DFT results

[r2SCAN+rVV10] tetragonal Tl4InI5 (I4/m, tetragonal): calculated minimum vertical gap between the valence and conduction bands = 1.86 eV, bandgap calculated with spin–orbit coupling (SOC) = 1.60 eV
[HSE06] orthorhombic S2I2O11 (Pna21, orthorhombic): calculated minimum vertical gap between the valence and conduction bands = 4.39 eV, bandgap calculated with spin–orbit coupling (SOC) = 4.26 eV, calculated Eg^dir (with SOC) = 4.29 eV
[r2SCAN+U] usovite-type Ba2CaMnV2F14: calculated minimum vertical gap between the valence and conduction bands = 1.86 eV
[HSE06] monoclinic Hg3(SO4)2(OH)2·H2O (C2/c, monoclinic): calculated minimum vertical gap between the valence and conduction bands = 3.68 eV, bandgap calculated with spin–orbit coupling (SOC) = 3.53 eV, calculated Eg^dir (with SOC) = 3.60 eV
[r2SCAN+rVV10] triclinic C21H14N4 (P-1, triclinic): calculated minimum vertical gap between the valence and conduction bands = 3.49 eV
[HSE06] orthorhombic Tl2SeO4 (P212121, orthorhombic): calculated minimum vertical gap between the valence and conduction bands = 4.64 eV, bandgap calculated with spin–orbit coupling (SOC) = 4.42 eV, calculated Eg^dir (with SOC) = 4.47 eV
[HSE06] (C8H6O4)(C4H4N2) (P-1): calculated minimum vertical gap between the valence and conduction bands = 3.91 eV, bandgap calculated with spin–orbit coupling (SOC) = 3.83 eV
[r2SCAN] BaCu(SO4)2 (P-1): calculated minimum vertical gap between the valence and conduction bands = 1.31 eV
[HSE06] trigonal KNaMoBr6 (P-31c, trigonal): calculated minimum vertical gap between the valence and conduction bands = 1.34 eV
[HSE06] KCaBiBr6 (P-31c): calculated minimum vertical gap between the valence and conduction bands = 4.67 eV, bandgap calculated with spin–orbit coupling (SOC) = 3.43 eV, calculated Eg^dir (with SOC) = 3.45 eV
[HSE06] monoclinic K3SmHo2Te6 (C2/m, monoclinic) (remark: 4f levels left out): calculated minimum vertical gap between the valence and conduction bands = 2.58 eV, bandgap calculated with spin–orbit coupling (SOC) = 1.60 eV, calculated Eg^dir (with SOC) = 2.45 eV
[HSE06] C6H7N3O (C2/c): calculated minimum vertical gap between the valence and conduction bands = 4.11 eV, bandgap calculated with spin–orbit coupling (SOC) = 4.11 eV